Relaxed structures from a DFT study of atomic H adsorbed on Al/Rh-terminated RhAl(110) precovered with 11.9 F per nm²

They can include metastable forms and reference structures, such as a clean host or a free molecule. Learned potentials proposed many of the starting structures, and made any amorphous part.

A slab (Al32F12HRh32), relaxed in rev-vdW-DF2 with the first 32 atoms held:
77
Lattice="10.3569 0 0 -3.4523 9.7646 0 0 0 22.5" pbc="T T F"
Rh 0.863 1.221 6
Al 3.452 1.221 6
Rh 6.042 1.221 6
Al 8.631 1.221 6
Al 0 3.662 6
Rh 2.589 3.662 6
Al 5.178 3.662 6
Rh 7.768 3.662 6
Rh -0.863 6.103 6
Al 1.726 6.103 6
Rh 4.315 6.103 6
Al 6.905 6.103 6
Al -1.726 8.544 6
Rh 0.863 8.544 6
Al 3.452 8.544 6
Rh 6.042 8.544 6
Al 0 0 8.114
Rh 2.589 0 8.114
Al 5.178 0 8.114
Rh 7.768 0 8.114
Rh -0.863 2.441 8.114
Al 1.726 2.441 8.114
Rh 4.315 2.441 8.114
Al 6.905 2.441 8.114
Al -1.726 4.882 8.114
Rh 0.863 4.882 8.114
Al 3.452 4.882 8.114
Rh 6.042 4.882 8.114
Rh -2.589 7.324 8.114
Al 0 7.324 8.114
Rh 2.589 7.324 8.114
Al 5.179 7.324 8.114
Rh 0.873 1.206 10.165
Rh 6.028 1.233 10.152
Al 8.634 1.196 10.19
Al 3.445 1.257 10.237
Rh 7.775 3.646 10.178
Al 0 3.667 10.184
Rh 2.613 3.68 10.219
Rh -0.843 6.103 10.191
Al 1.724 6.108 10.171
Rh 4.327 6.098 10.23
Al 6.934 6.068 10.18
Rh 6.018 8.537 10.235
Rh 0.832 8.571 10.184
Al 3.432 8.557 10.199
Al 5.191 3.662 10.264
Al -1.744 8.527 10.262
Rh 7.606 0.113 12.138
Rh -0.7 2.374 12.086
Rh 0.852 4.877 12.087
Rh 2.424 7.412 12.096
Rh 2.529 0.062 12.155
Rh 6.045 4.961 12.234
Rh 7.658 7.254 12.168
Rh 4.505 2.327 12.277
Al 7.053 2.564 12.458
Al 3.471 4.875 12.515
Al 5.025 7.374 12.546
Al -0.143 7.285 12.603
Al 6.856 9.717 12.739
Al 1.639 9.639 13.07
H 5.093 3.764 13.178
F 3.914 6.367 13.729
Al 1.169 2.504 13.818
F 2.353 4.182 13.806
F 5.654 8.574 13.815
F 0.32 8.497 13.948
F 8.043 3.129 14.005
F 7.556 5.569 13.992
F -0.36 5.893 13.989
F 2.684 1.772 14.177
F 0.32 0.869 14.317
F 5.865 0.332 14.507
Al -1.484 4.622 14.715
F 0.068 3.502 14.84
F 8.662 4.785 16.342

A slab (Al32F12HRh32), relaxed in rev-vdW-DF2 with the first 32 atoms held:
77
Lattice="10.3569 0 0 -3.4523 9.7646 0 0 0 22.5" pbc="T T F"
Rh 0.863 1.221 6
Al 3.452 1.221 6
Rh 6.042 1.221 6
Al 8.631 1.221 6
Al 0 3.662 6
Rh 2.589 3.662 6
Al 5.178 3.662 6
Rh 7.768 3.662 6
Rh -0.863 6.103 6
Al 1.726 6.103 6
Rh 4.315 6.103 6
Al 6.905 6.103 6
Al -1.726 8.544 6
Rh 0.863 8.544 6
Al 3.452 8.544 6
Rh 6.042 8.544 6
Al 0 0 8.114
Rh 2.589 0 8.114
Al 5.178 0 8.114
Rh 7.768 0 8.114
Rh -0.863 2.441 8.114
Al 1.726 2.441 8.114
Rh 4.315 2.441 8.114
Al 6.905 2.441 8.114
Al -1.726 4.882 8.114
Rh 0.863 4.882 8.114
Al 3.452 4.882 8.114
Rh 6.042 4.882 8.114
Rh -2.589 7.324 8.114
Al 0 7.324 8.114
Rh 2.589 7.324 8.114
Al 5.179 7.324 8.114
Al 5.179 3.662 10.147
Rh 0.834 1.21 10.174
Al 3.421 1.249 10.236
Rh 6.036 1.223 10.204
Al 8.633 1.228 10.235
Rh 7.787 3.631 10.19
Al 0 3.662 10.205
Rh 2.57 3.692 10.19
Rh -0.835 6.113 10.173
Al 1.724 6.095 10.235
Rh 4.321 6.1 10.204
Al 6.936 6.073 10.237
Al -1.726 8.544 10.194
Al 3.452 8.544 10.152
Rh 6.044 8.523 10.225
Rh 0.86 8.565 10.225
Rh 2.573 0.009 12.146
Rh -2.575 7.315 12.146
Rh 2.629 7.371 12.112
Rh 4.274 9.718 12.113
Rh -0.797 2.444 12.175
Rh 4.323 2.529 12.183
Rh 6.03 4.794 12.184
Rh 0.796 4.88 12.175
Al 5.066 0.136 12.612
Al 5.291 7.187 12.615
Al 0.114 7.374 12.562
Al 6.79 9.714 12.56
Al 6.93 2.399 12.652
Al 3.426 4.927 12.653
H 5.176 3.662 13.306
F 0.879 2.699 13.698
F -0.883 4.625 13.694
F 1.057 0.217 13.827
F 6.265 0.889 13.797
F 4.086 6.44 13.799
F -1.058 7.108 13.828
F 5.764 8.541 13.779
F 1.137 8.551 13.779
Al 2.578 2.481 13.976
Al 7.775 4.844 13.978
F 7.607 3.014 14.249
F 2.748 4.31 14.249
F 3.035 1.726 15.377
F 7.323 5.597 15.382

A slab (Al32F12Rh32), relaxed in rev-vdW-DF2 with the first 32 atoms held:
76
Lattice="10.3569 0 0 -3.4523 9.7646 0 0 0 22.5" pbc="T T F"
Rh 0.863 1.221 6
Al 3.452 1.221 6
Rh 6.042 1.221 6
Al 8.631 1.221 6
Al 0 3.662 6
Rh 2.589 3.662 6
Al 5.178 3.662 6
Rh 7.768 3.662 6
Rh -0.863 6.103 6
Al 1.726 6.103 6
Rh 4.315 6.103 6
Al 6.905 6.103 6
Al -1.726 8.544 6
Rh 0.863 8.544 6
Al 3.452 8.544 6
Rh 6.042 8.544 6
Al 0 0 8.114
Rh 2.589 0 8.114
Al 5.178 0 8.114
Rh 7.768 0 8.114
Rh -0.863 2.441 8.114
Al 1.726 2.441 8.114
Rh 4.315 2.441 8.114
Al 6.905 2.441 8.114
Al -1.726 4.882 8.114
Rh 0.863 4.882 8.114
Al 3.452 4.882 8.114
Rh 6.042 4.882 8.114
Rh -2.589 7.324 8.114
Al 0 7.324 8.114
Rh 2.589 7.324 8.114
Al 5.179 7.324 8.114
Al 3.453 8.544 10.146
Rh 0.84 1.206 10.174
Al 3.414 1.248 10.227
Rh 6.018 1.23 10.205
Al 8.633 1.223 10.226
Rh 7.784 3.63 10.2
Al 0 3.662 10.204
Rh 2.573 3.693 10.2
Al 5.178 3.661 10.172
Rh -0.84 6.117 10.173
Al 1.725 6.102 10.225
Rh 4.338 6.093 10.204
Al 6.943 6.076 10.227
Al -1.726 8.544 10.201
Rh 6.065 8.511 10.226
Rh 0.84 8.577 10.225
Rh 2.576 0.012 12.148
Rh 4.215 2.539 12.149
Rh 6.142 4.785 12.149
Rh -2.576 7.31 12.148
Rh 2.691 7.327 12.103
Rh 4.215 9.761 12.103
Rh -0.808 2.446 12.16
Rh 0.81 4.879 12.159
Al 5.127 0.099 12.54
Al 5.23 7.225 12.54
Al 0.161 7.371 12.539
Al 6.743 9.718 12.539
Al 6.931 2.408 12.664
Al 3.425 4.916 12.664
F 1.037 0.164 13.789
F 5.722 1.361 13.784
F 0.758 2.635 13.814
F -0.755 4.689 13.81
F 4.638 5.959 13.784
F -1.036 7.161 13.791
F 5.734 8.506 13.758
F 1.176 8.578 13.758
Al 2.469 2.535 13.957
Al 7.89 4.787 13.953
F 7.663 2.991 14.276
F 2.697 4.331 14.28
F 3.067 1.708 15.263
F 7.292 5.613 15.26
